First-principles data

Within SevenNet-l3i5 (machine-learned potential), ScAlO3 in R32 is found to have a ΔEf of -3.19 eV atom⁻¹.